compound, system, theory, remark, BE(Hf 4f7/2) relative to E_vac of the surface prior to adsorption (single-line experimental calibration) [eV]
amorphous HfO2 with 6.7 F per nm², "surface Hf atom (bonded to 4 O and 2 F, and to F of the adsorbate; 3.2 Å below the adsorbate-free surface's top heavy atom) beside intact adsorbed SiF4, coverage 0.84 per nm²", r²SCAN ΔSCF on r²SCAN+rVV10 geometries, "its lab check passed, but had no case like this; one small patch, and a learned potential made the glass; the surface is metastable, as it has a lower form; its calibration, in a metal, may not carry over; a bond of the surface opens; less sure for a transition metal in a compound", 22.90